Within r2SCAN meta-GGA, a (121)-oriented Y₂ZnS₄ surface (Pnma) (S-terminated, with 2 S beneath) is found to have an outward displacement of the outermost S atoms relative to the slab centre of -0.18 Å.
a (102)-oriented Ba₂InO₃F surface (P4/nmm) (O-terminated, with In (out of InO), half a layer of Ba, O, O (out of InO) and F beneath) was studied in r2SCAN meta-GGA, where its energy of the lowest unoccupied surface state below the CBM equals 1.59 eV and its mean of the two principal surface stresses (tension positive) equals 0.8 N/m.
Within r2SCAN meta-GGA, the (010) face of NaNpO₂(CO₃) (Pmn2₁) (NaO₂-terminated, with O beneath) is found to have an outward displacement of the outermost Na atoms relative to the slab centre of 0.12 Å and an outward displacement of the outermost O atoms relative to the slab centre of -0.07 Å.
Within r2SCAN meta-GGA, a (101̄1)-oriented TiMoC₂ surface (R3̄m) (terminated by half a layer of C, with Mo beneath) is found to have a WF of 4.97 eV.
a (001)-oriented DyMoO₄Cl surface (C2/m) (Cl-terminated, with Dy, 2 O, O and Mo beneath, from the bulk band edges) was studied in HSE06 hybrid DFT (remark: 4f levels left out), where its ionization potential (IP) equals 9.57 eV.
The (010) surface of Cu2CdSnSe2S2 (Fmm2) (ending in CdSnSe2 over S, from the bulk band edges) was studied in r2SCAN meta-GGA, where its ionization potential (IP) equals 5.29 eV.
An O monovacancy in YCo₃O₆ (C2/m) (8j site at (0.23, 0.33, 0.69)) was studied in r²SCAN with HSE06 band edges, where its photoluminescence linewidth at room temperature for recombination of a conduction-band electron with the defect in charge state +1 equals 0.34 eV.
Within r²SCAN+rVV10, a (101̄)-oriented Ba₂SrSnSe₄ surface (P2/m) (BaSnSe₂-terminated, with Se beneath, from the bulk band edges) is found to have an ionization potential (IP) of 4.67 eV.
Within HSE06 hybrid DFT, the (010) surface of CaS3O10 (P21/c) (ending in O (out of SO) over O, O, S (out of SO) and SO, from the bulk band edges) is found to have a conduction band minimum below the vacuum level of 2.72 eV.
Within r2SCAN meta-GGA, a neutral Ti vacancy in Ti3Sn (Cmcm) (site 8g at 0.24 0.93 0.25, Ti-rich) is found to have an E_f (unrelaxed) of 1.78 eV and a Δμ_tot of 3.2 μB.
Within r²SCAN+rVV10 on a learned potential's paths, Bi diffusion via vacancies in bismuthinite (Bi₂S₃) (Pnma) (ion charge: 3, path: the easiest) is found to have a migration barrier of 1.41 eV.
a (001)-oriented PuPt surface (Cmcm) (PuPt-terminated, with PuPt beneath) was studied in r2SCAN meta-GGA, where its mean of the two principal surface stresses (tension positive) equals 0.8 N/m.
Ca₄GeN₄ (P2₁/c) was studied in r2SCAN meta-GGA, where its E_hull equals 0.0 meV/atom, its atomisation energy per atom equals 4.48 eV/atom and its ρ equals 3.47 g/cm3.
Within r²SCAN with HSE06 band edges, an Al-on-Mg substitution in SrMg₃TiN₄ (I4₁/a) (Wyckoff position 16f (0.02, 0.41, 0.06), at the chemical potential limit most favorable to the defect) is found to have a formation energy (E_F = E_g/2) of -0.33 eV.
CaAt₂ (P3̄m1) was studied in r²SCAN+rVV10, where its 1L electron affinity equals 2.54 eV, its monolayer thickness t (top to bottom atomic plane) equals 3.74 Å, its relaxation strain of the exfoliated layer equals 0.0 %, its bulk interlayer spacing equals 7.21 Å and its min. interlayer contact length equals 4.35 Å.
Within r2SCAN meta-GGA, a random mixed crystal of Pt₀.₅₀₈Ir₀.₄₉₂ (Fm3̄m) is found to have a volume per atom of 14.8 Å^3/atom.